Computed values

| compound | space group | system | functional | remark | result |
|---|---|---|---|---|---|
| gaseous V(O)Me2⁻ | - | triplet, anion of: dimethyloxovanadium | r2SCAN-D4//ωB97X-D3(BJ) | the singlet is spin-contaminated, so the true gap is probably about twice this | E_el(S = 0) − E_el(S = 1) 0.21 eV |
| gas-phase reaction NiI2 → NiI + I | - | - | a collision-limit estimate on CCSD(T)//PBE0-D3(BJ) | not checked against measurements; spin-orbit coupling is treated only roughly; the program warned about an electronic state | log10(k∞,max/s⁻¹) at 200 °C -8.2; log10(k∞,max/s⁻¹) at 300 °C -3.9; log10(k∞,max/s⁻¹) at 400 °C -0.9 |
| the reactant complex of the gas-phase protolysis NiCp2 + N2H4 → Ni(NH2NH)Cp + CpH | - | triplet | PBE0-D3(BJ)//ωB97X-D3(BJ) | not checked against measurements | enthalpy change from the free reactants at 298 K -12.7 kJ/mol |
| otherwise H-terminated 4H-SiC(0001) with bilayer steps | - | reaction SiCl3CH3(g) → SiCl2CH3* + Cl* (dissociative adsorption) at two neighbouring atoms of a step's edge (bare C and bare C), 2.62 nm² cell | r2SCAN+rVV10 | this method missed its lab check on barriers; a spin crossing wasn't calculated; the saddle may be that of another motion | activation energy from the adsorbed state 1.47 eV; TS energy vs. separated reactants 1.08 eV; reverse activation barrier E_a(rev) 2.05 eV; overall activation energy, largest rise from any state to a later one 1.47 eV |
| alpha-quartz germanium dioxide | P3121, #152 | P_Ge center | r2SCAN | - | Bader charge on P for defect charge state q = +1 3.93 e |
| fluorinated wz-ZnO(10-10) (11.9 F/nm²) with adsorbed H2O | - | coverage 0.75 per nm², intact | r2SCAN+rVV10 | the surface is metastable, as it has a lower form | total Bader charge summed over the adsorbate atoms, net of nuclear charge 0.05 e; vacuum energy level shift on adsorption -0.14 eV |
| ferroelectric lithium niobate | - | B_O center, in the growth that favours it most, with chemical potentials relative to the elements of -1.21 eV for B and -3.56 eV for O | r2SCAN with HSE06 band edges | an unsure finite-size correction; not checked against measurements | ΔE_f(q = +5) with the Fermi energy at the VBM -15.54 eV; formation energy with the Fermi level at midgap -2.96 eV |
| CH3C(CH3)O adsorbed on Si/Ti-terminated C54-TiSi2(131) (axes a < b < c) | - | - | detailed balance with unit sticking on optB88-vdW//rev-vdW-DF2 | the same calculation in rev-vdW-DF2 missed its lab check on binding energies | log10 of the desorption rate constant in s⁻¹ at 200 °C -3.2; log10 of the desorption rate constant in s⁻¹ at 300 °C 0.6; log10 of the desorption rate constant in s⁻¹ at 400 °C 3.2 |